Calculated properties

A surface Si atom (bonded to Cl and 2 Si, and to N of the adsorbate; 1.5 Å below the adsorbate-free surface's top heavy atom) beside reacted NF3 (split into N (on Si) and 3 × F (on Si)) on Si(100)-(2×1), with one Cl on each dimer atom (coverage 0.85 per nm²) was studied in r²SCAN+rVV10 (remark: other products may be lower), where its d_Si-Cl equals 2.05 Å, its shortest Si–Si bond length equals 2.37 Å, its longest Si–Si bond length equals 2.43 Å and its Si(surface)-N(adsorbate) bond distance equals 1.67 Å.